| Formula | Symmetry | Case | Theory | Remark | Result |
|---|---|---|---|---|---|
| Si-site vacancy at the Si/Ti-terminated surface of the FeB-type TiSi(101) slab | - | non-reconstructed surface, lowest-γ termination | RPBE | the same calculation in r2SCAN missed its lab check on pure metals' adatoms | migration barrier parallel to [010] 1.37 eV; Ea of diffusion ∥ [010], formation energy included, stoichiometric crystal at 300 °C 1.78 eV; energy barrier to migration at right angles to [010] 1.49 eV; activation energy Q for diffusion transverse to [010], formation plus migration, at exact stoichiometry and 300 °C 1.91 eV |
| V2AlC | P63/mmc | Cu migration by the interstitial mechanism | PBEsol on r2SCAN geometries | not checked against measurements | migration barrier within the (001) plane 0.72 eV; upper bound on the barrier to 3D long-range migration, Em 7.15 eV; formation energy of the highest transition state for Cu migration, referenced to bulk Cu 2.81 eV |